DFT results

[TASK on r²SCAN geometries] boron-doped SiGe (F-43m) with a dopant concentration of 3.7×10²⁰ atoms/cm³ (1.56% of the germanium replaced), non-SOC calculation, ordered alloy host at its undoped r2SCAN lattice constants, periodic neutral impurity array (remark: the same calculation in HSE06 missed its lab check): calculated band gap change of the undoped host at the same hole concentration in a jellium background = 0.009 eV, optical effective mass of the undoped host with the same number of holes in a jellium background = 0.273 m0, unscreened intraband plasma energy ħω_p of the undoped host cell charged with an equal number of holes in jellium = 1.36 eV
[TASK on r²SCAN geometries] P-doped SiGe (F-43m, 6.25% of Si sites substituted, 1.5×10²¹ cm⁻³), non-SOC calculation, ordered alloy host at its undoped r2SCAN lattice constants, periodic neutral impurity array (remark: the same calculation in HSE06 missed its lab check): calculated bandgap shift of the undoped host with the same number of added electrons and a uniform compensating background = -0.048 eV
[LAK on r²SCAN geometries] ZnO (P63mc) with H on 2.78% of the O sites (1.2×10²¹ cm⁻³), periodic array of neutral dopants, at the undoped r2SCAN lattice, site symmetry 3m, no spin-orbit coupling (remark: the same calculation in HSE06 missed its lab check; another form is close in energy, and other methods may prefer it): calculated bandgap shift of the undoped host with the same number of added electrons and a uniform compensating background = -0.009 eV, optical bandgap increase of the undoped host with as many excess electrons in a homogeneous neutralizing background = 1.313 eV, m*_opt (undoped host + jellium, same electron concentration) = 0.469 m0, unscreened plasma energy ħω_p of the undoped host at the same electron density in jellium = 1.86 eV
[DFT-r2SCAN] Si-doped InGaZnO4 (R3m, 25% of In sites substituted, 3.1×10²¹ cm⁻³), Ga/Zn layer-ordered crystal, periodic neutral dopants, pristine r2SCAN cell, no SOC (remark: the same calculation in HSE06 missed its lab check): calculated bandgap shift of the undoped host with the same number of added electrons and a uniform compensating background = -0.003 eV, optical bandgap increase of the undoped host with as many excess electrons in a homogeneous neutralizing background = 1.999 eV, m*_opt (undoped host + jellium, same electron concentration) = 0.656 m0, unscreened plasma energy ħω_p of the undoped host at the same electron density in jellium = 2.54 eV